{"formula": "underdense amorphous InGaZnO₄ of density 4.75 g/cm³", "case": "Ga atom (bonded to 4 O; 3.21 Å from the defect) at interstitial H (charge +1; as a hydroxyl; nearest metals In at 2.5 Å, In at 2.6 Å, In at 2.7 Å, Zn at 2.9 Å and Ga at 3.2 Å)", "xc": "r²SCAN", "remark": "not checked against measurements; a learned potential made the glass; without the cell's charged background, about 0.2 eV higher per unit of positive charge; with the core hole its sign may differ", "initial-state ΔBE(Ga 1s) vs. the Ga mean in the defect-free film [eV]": 0.15, "initial-state Ga 1s core-level shift (CLS) from the same atom's binding energy in the pristine structure [eV]": 0.15}